Simulation summary

We ran DFT (r2SCAN) on a (100) film of HfWTi2O8 (about 10 Å thick ({100} on the underlying tetragonal axes), with Se for the outermost O) and found that its magnetic moment per atom is 0.19 μB/atom.
We ran DFT (PBEsol) on the (010) YScMn2CSi2 surface in Cm (3.7 Å thin film) (remark: doubtful: this method may have relaxed the cell to another structure than the given one) and found that its magnetic moment per atom is 0.54 μB/atom.
We ran DFT (r2SCAN) on the (100) Sc4FeRh3 surface in I4/mmm (6.7 Å thin film) and found that its magnetic moment per atom is 0.22 μB/atom.
We ran DFT (r2SCAN) on the (110) surface of Fe2Pd3Au in P4/mmm (5.8 Å film) and found that its magnetic moment per atom is 1.28 μB/atom.
When an atomically thin sheet of TaV3Te8 in R-3m (number of layers: 1) is calculated with rev-vdW-DF2, the magnetic moment per atom is 0.28 μB/atom.
We ran DFT (r2SCAN) on the (001) VNbO4 surface in P2/c (7.5 Å thin film) and found that its magnetic moment per atom is 0.33 μB/atom.
We ran hybrid DFT (HSE06) on the (110) surface of Rb2AgNiF6 in Fm-3m (5.9 Å film) and found that its magnetic moment per atom is 0.10 μB/atom.
When the (100) Cr5Co surface in Cmmm (7.9 Å thin film) is calculated with DFT (r2SCAN) (remark: doubtful), the magnetic moment per atom is 0.58 μB/atom.